Q: What does transition-state theory on HSE06-D3(BJ)//r2SCAN+rVV10 give for the reaction Hf(NMe2)4 → HfC8H24N4(H)* (in which the surface's O-H bond parts, with what it took from the surface in brackets; Hf(NMe2)4 = tetrakis(dimethylamido)hafnium) at a full inhibitor layer of imidazole (bound by imidazole + OH* → C3H3N2* + H2O; 3.3 per nm²), less one molecule per cell, on a-HfO2 (6.7 OH/nm²) (surface cell area 1.19 nm², p = 10 Pa) (remark: not checked against measurements; from a constrained structure, not a true saddle; one patch of a glass that a learned potential made; the product can fall back, so it assumes a further step that takes 1 s; with estimated vibrations)?
A: The log10 of the net rate per site in s⁻¹ at 150 °C, for this reaction in the absence of competing ones is 1.8, the log10 of the net rate per site in s⁻¹ at 250 °C, for this reaction in the absence of competing ones is -1.5 and the log10 of the net rate per site in s⁻¹ at 350 °C, for this reaction in the absence of competing ones is -4.6.